crystal	case	theory	remark	result
tetragonal (P42/nmc) ZrO2 with La on 6.25% of the cation sites and W on 3.12% of the cation sites	stress-free, one quasi-random Zr29La2WO64 cell	r²SCAN+rVV10	-	d<sub>mean</sub>(Zr), bond length 2.152 Å
BaZrO<sub>3</sub> (perovskite, 8 f.u.) with 1 Bi-for-Ba and 1 Li-for-Ba substitutions	lowest-energy arrangement identified, zero stress, space group P4mm	r²SCAN+rVV10	not checked against measurements	average bond length at the Zr sites 2.097 Å; shortest Zr bond length 2.025 Å; Zr effective coordination number 5.9; greatest distance of any Zr atom from its ideal site 0.13 Å; greatest distance of any O atom from its ideal site 0.26 Å